Calculated properties

| Crystal | Case | Functional | Remark | Result |
|---|---|---|---|---|
| single Zn-for-Ni substitution 5.0 Å under the mixed Ni–Si termination of NiSi(010) | axes b < a < c | BEEF-vdW on rescaled rev-vdW-DF2 geometries | the same calculation in rev-vdW-DF2 missed its lab check on pure metals | E$_f$(Zn_Ni) vs. solid Zn and FM bulk Ni 2.07 eV |
| B substituting for one Si atom at a depth of 1.4 Å in Si-terminated NiSi$_2$(111) | - | rev-vdW-DF2 | this method missed its lab check on pure metals | formation energy of substitutional B at the Si site relative to BH$_3$(g) − 3/2 H$_2$(g) and Si(s) 0.46 eV; segregation energy E$_{seg}$ with respect to the same type of site at a depth of 4.6 Å (negative if this site is favoured) 0.03 eV |
| Pt incorporated at one Si lattice site in the uppermost plane of the Si-terminated (111) facet of C54 TiSi$_2$ | axes a < b < c | r2SCAN+rVV10 on rescaled rev-vdW-DF2 geometries | the same calculation in rev-vdW-DF2 missed its lab check on pure metals; the clean surface is partly reconstructed; metastable, as the impurity lies lower away from the site | Pt_Si defect formation energy with chemical potentials from solid Pt and solid Si 0.22 eV; segregation energy E$_{seg}$ with respect to the same type of site at a depth of 4.4 Å (negative if this site is favoured) -0.05 eV |
| Rh(111) slab with a single Sn-for-Rh substitution at 2.2 Å depth | - | RPBE on rescaled rev-vdW-DF2 geometries | the same calculation in rev-vdW-DF2 missed its lab check on pure metals | substitutional energy of Sn at the Rh site (reference states: crystalline α-Sn and Rh) -0.64 eV; segregation energy E$_{seg}$ with respect to the same type of site at a depth of 4.3 Å (negative if this site is favoured) -0.24 eV |
| single F-for-Co substitution 3.0 Å under the mixed Co–Si termination of CoSi(100) | F relaxes off the site | r2SCAN+rVV10 on rescaled rev-vdW-DF2 geometries | the same calculation in rev-vdW-DF2 missed its lab check on pure metals; the slab may have a lower magnetic state; the clean slab may be magnetic | substitution energy with F referenced to HF(g) − ½ H$_2$(g) and Co to ferromagnetic bulk Co 3.15 eV |
| P in place of one Mo atom 2.4 Å below the Si-terminated hexagonal MoSi2(10-11) surface | P relaxes off the site | r2SCAN+rVV10 on rescaled rev-vdW-DF2 geometries | the same calculation in rev-vdW-DF2 missed its lab check on pure metals; metastable, as a structure with a displaced host atom lies lower | formation energy of substitutional P at the Mo site relative to PH$_3$(g) − 3/2 H$_2$(g) and Mo(s) 3.01 eV; segregation energy E$_{seg}$ with respect to the same type of site at a depth of 4.6 Å (negative if this site is favoured) -1.55 eV |
| substitutional S atom in the top layer of W(110) | S relaxes off the site | RPBE on rescaled rev-vdW-DF2 geometries | the same calculation in rev-vdW-DF2 missed its lab check on pure metals; metastable, as the impurity lies lower away from the site | E$_{sub}$ (S from H$_2$S(g) − H$_2$(g), W to W(s)) -1.11 eV; segregation energy E$_{seg}$ with respect to the same type of site at a depth of 4.4 Å (negative if this site is favoured) -3.89 eV |
| Ta in place of one Al atom 2.2 Å below the Al/Ir-terminated IrAl(110) surface | - | r2SCAN+rVV10 on rescaled rev-vdW-DF2 geometries | the same calculation in rev-vdW-DF2 missed its lab check on pure metals | Ta_Al defect formation energy with chemical potentials from solid Ta and solid Al 0.75 eV; segregation energy E$_{seg}$ with respect to the same type of site at a depth of 4.4 Å (negative if this site is favoured) -0.73 eV |
| Ga in place of one Ru atom 4.2 Å below the Ru(0001) surface | - | RPBE on rescaled rev-vdW-DF2 geometries | the same calculation in rev-vdW-DF2 missed its lab check on pure metals | formation energy of substitutional Ga at the Ru site relative to GaH$_3$(g) − 3/2 H$_2$(g) and Ru(s) -1.18 eV |
| substitutional Mg atom in the top layer of Cu(110) | - | rev-vdW-DF2 | this method missed its lab check on pure metals | Mg_Cu defect formation energy with chemical potentials from solid Mg and solid Cu -0.84 eV; segregation energy E$_{seg}$ with respect to the same type of site at a depth of 3.7 Å (negative if this site is favoured) -0.75 eV |
| substitutional Sc atom in the top layer of Mo(110) | - | r2SCAN+rVV10 on rescaled rev-vdW-DF2 geometries | the same calculation in rev-vdW-DF2 missed its lab check on pure metals | Sc_Mo defect formation energy with chemical potentials from solid Sc and solid Mo -1.20 eV; segregation energy E$_{seg}$ with respect to the same type of site at a depth of 4.4 Å (negative if this site is favoured) -1.06 eV |
| Si in place of one N atom 0.8 Å below the N-terminated ε-TaN(10-11) surface | Si relaxes off the site | BEEF-vdW on rescaled rev-vdW-DF2 geometries | the same calculation in rev-vdW-DF2 missed its lab check on pure metals | substitution energy (Si taken from solid Si, N returned to gaseous NH3 minus 3/2 H2) 1.40 eV; segregation energy E$_{seg}$ with respect to the same type of site at a depth of 4.8 Å (negative if this site is favoured) -3.91 eV |